First-principles data

DFT-r2SCAN run on AgGe₂As₃(001) slab in Cc, top layer 3 As, then AgGe₂ and, on the other side, top layer AgGe₂, then 3 As finished: mean surface energy = 0.52 J/m², mean tensile surface stress averaged over directions = 0.8 N/m
DFT-r2SCAN run on Ba₃Zn₄Si₂(201̄) slab in C2/m, top layer Ba, then Zn and, on the other side, top layer Zn, then Zn finished: mean surface energy = 0.69 J/m², mean tensile surface stress averaged over directions = 0.2 N/m